Computed values

CdCr2SnO6 (R3)
functional: PBEsol+DMFT
largest persistent d-electron local moment in the paramagnet: 2.933 μB
largest equal-time local magnetic moment of any d shell: 3.064 μB

nickel tantalate (#136), (001) face, 18.0 Å thick
functional: PBEsol+DMFT
largest persistent d-electron local moment in the paramagnet: 1.936 μB
largest equal-time local magnetic moment of any d shell: 1.959 μB